Computed values

Within binary-encounter-Bethe (BEB) theory on G0W0 levels//ωB97X-D3(BJ), gaseous RhF6 (name: rhodium hexafluoride) (remark: not checked against measurements) is found to have a total electron-impact ionization cross section at 200 eV of 10.8 Å², a total electron-impact ionization cross section at 500 eV of 7.24 Å² and a total electron-impact ionization cross section at 1000 eV of 4.65 Å². gaseous AsF3 (name: arsenic trifluoride) was studied in binary-encounter-Bethe (BEB) theory on G0W0 levels//ωB97X-D3(BJ) (remark: not checked against measurements), where its total electron-impact ionization cross section at 200 eV equals 5.80 Å², its total electron-impact ionization cross section at 500 eV equals 3.78 Å² and its total electron-impact ionization cross section at 1000 eV equals 2.39 Å². Within binary-encounter-Bethe (BEB) theory on G0W0 levels//ωB97X-D3(BJ), gaseous RuF5 (name: ruthenium pentafluoride) (remark: not checked against measurements) is found to have a total electron-impact ionization cross section at 200 eV of 9.55 Å², a total electron-impact ionization cross section at 500 eV of 6.39 Å² and a total electron-impact ionization cross section at 1000 eV of 4.09 Å².